First-principles data

Within one-shot HSE06 on r²SCAN+rVV10 orbitals and geometries, a free-standing (011) film of 6 cation layers cut from monoclinic (P21/c) Hf0.5Zr0.5O2 (Hf and Zr in alternate planes, bare) (remark: not checked against measurements) is found to have a surface energy (mean of both faces) of 1.54 J/m² and an energy relative to the bulk monoclinic (P21/c) phase of 603.1 meV per cation. Within optB88-vdW//rev-vdW-DF2, the (100) facet of PdAl (space group P213) (outer planes as cut: AlPd/AlPd/Al/Pd at depths of 0.0/1.5/2.4/2.5 Å) (remark: not checked against measurements) is found to have a surface energy of 1.95 J/m². a slab model of the tetragonal HfO2 (100) surface (P42/nmc, free-standing, 8 cation layers) (indices for (a, b, c) = (3.6, 3.6, 5.2) Å, 3 NH3(ads) per 37 Å² on each side) was studied in one-shot HSE06 on r²SCAN+rVV10 orbitals and geometries (remark: not checked against measurements), where its surface energy (mean of both faces, relative to the crystal and free NH3 at 0 K) equals 0.34 J/m², its energy relative to the bulk monoclinic (P21/c) phase and free NH3 at 0 K equals 253.1 meV per cation and its energy of the crystal that it was cut from relative to the bulk monoclinic (P21/c) phase equals 155.5 meV per cation. an isolated slab with 6 metal-atom layers built from bulk ferroelectric Pca21 ZrO2 in the (100) orientation (polar axis [001], NH3-covered surfaces (1 NH3/26 Å² each)) was studied in r²SCAN+rVV10 (remark: not checked against measurements), where its surface energy (mean of both faces, relative to the crystal and free NH3 at 0 K) equals 0.98 J/m², its energy relative to the bulk monoclinic (P21/c) phase and free NH3 at 0 K equals 296.5 meV per cation, its energy of the crystal that it was cut from relative to the bulk monoclinic (P21/c) phase equals 34.8 meV per cation and its energy change from the bare film (per NH3 taken up, negative if favorable) equals -1.267 eV.